Calculated properties

With r2SCAN+U, we obtain for the (10-1) surface of CaV5O7 (space group P21) (remark: with the H2O and NH3 split) an E<sub>ads</sub>(H<sub>2</sub>O) − E<sub>ads</sub>(NH<sub>3</sub>) on a metal or metalloid ion of -0.72 eV.
With r2SCAN+U, we obtain for the (111) double perovskite barium nickel tungstate surface (remark: with the H2O and NH3 split) an E<sub>ads</sub>(H<sub>2</sub>O) − E<sub>ads</sub>(NH<sub>3</sub>) on a metal or metalloid ion of -0.80 eV.
Calculations on the (001) BiErO<sub>6</sub>Sr<sub>2</sub> surface (space group P2<sub>1</sub>/c) with r2SCAN (remark: with the H2O and NH3 split) yield an E<sub>ads</sub>(H<sub>2</sub>O) − E<sub>ads</sub>(NH<sub>3</sub>) on a metal or metalloid ion of -0.93 eV.
Calculations on the (211) Mn<sub>2</sub>O<sub>7</sub>Y<sub>2</sub> surface (space group Fd-3m) with r2SCAN (remark: with the H2O and NH3 split) yield an E<sub>ads</sub>(H<sub>2</sub>O) − E<sub>ads</sub>(NH<sub>3</sub>) on a metal or metalloid ion of -0.85 eV.